First-principles data

| crystal | space group | case | functional | distance from the Mo atom to its nearest neighbour, P (charge +1) [Å] | displacement of the Mo atom from the lattice site (charge +1) [Å] | distance from the Mo atom to its nearest neighbour, P (charge 0) [Å] | displacement of the Mo atom from the lattice site (charge 0) [Å] | distance from the Mo atom to its nearest neighbour, P (charge -1) [Å] | displacement of the Mo atom from the lattice site (charge -1) [Å] |
|---|---|---|---|---|---|---|---|---|---|
| ordered In₀.₂₅Al₀.₇₅P | P4̄3m | point defect Mo_{Al}, atomically ordered alloy | DD-RSH-CAM | 2.38 | 0.01 | 2.43 | 0.01 | 2.46 | 0.01 |